Simulation summary

We ran MS1 on the (100) surface of NbNiAl2 (I-4m2) (5.7 Å film) and found that its electronic density of states near the Fermi level (within about 0.2 eV) is 0.684 states/eV per atom.